Simulation summary

| Formula | Space group | Method | Mean electron effective mass [electron masses] |
|---|---|---|---|
| Na4Li4HfSnO8 | P-1 | DFT (PBEsol) | 0.45 |